{"formula": "GeSe2S", "sg": "Cc, #9", "xc": "r2SCAN", "volume [Å³/atom]": 27}
{"formula": "cesium copper gallium antimonide (Cs5CuGaSb3)", "sg": "R3m, #160", "xc": "HSE06", "calculated energy gap [eV]": 1.1}
{"formula": "manganese cobalt nickel germanide (MnCo3Ni4Ge4)", "sg": "Pnnm, #58", "xc": "r2SCAN", "calculated energy gap [eV]": 0.0}
{"formula": "CoWO3(SeO4)", "sg": "P-1", "xc": "r²SCAN+U+rVV10", "density ρ [g cm⁻³]": 5.05, "energy relative to the most stable decomposition products [meV per atom]": 105}
{"formula": "ZrMnOs intermetallic", "sg": "Imma, #74", "xc": "r2SCAN", "largest site-resolved magnetic moment [μB]": 3.12, "magnetisation μ0M [T]": 0.00, "abs(P(EF)) [%]": 0.00, "ferromagnetic stabilization energy relative to the lowest competing magnetic order [meV per magnetic atom]": -24}
{"formula": "silver copper oxide (Ag3Cu4O8)", "sg": "C2/m, #12", "xc": "r2SCAN", "density ρ [g cm⁻³]": 6.50, "energy relative to the most stable decomposition products [meV per atom]": 63, "cohesive energy per atom [eV/atom]": 3.58, "Fermi-level density of states [per eV per atom]": 0.41}
{"formula": "Y2Rh3AuHg2 intermetallic", "sg": "Pm, #6", "xc": "r²SCAN+rVV10", "incompressibility [GPa]": 136}
{"formula": "Be2B2O5", "sg": "C2, #5", "xc": "HSE06", "calculated energy gap [eV]": 8.0}
{"formula": "Mn6TeO12", "sg": "R-3, #148", "xc": "HSE06", "calculated energy gap [eV]": 2.1}
{"formula": "strontium beryllium oxide (SrBeO2)", "sg": "P3_121, #152", "case": "(01-12) surface plane", "xc": "r2SCAN", "surface energy γ [J m-2]": 1.0}
{"formula": "nickel copper gallium germanide (Ni3CuGaGe3)", "sg": "Pm, #6", "xc": "r²SCAN+rVV10", "modulus of rigidity [GPa]": 57.3, "Young's modulus (Y) [GPa]": 151}
{"formula": "MoMnMgLiO4", "sg": "I-4m2, #119", "xc": "r²SCAN+U", "net spin moment [μB per atom]": 0.0}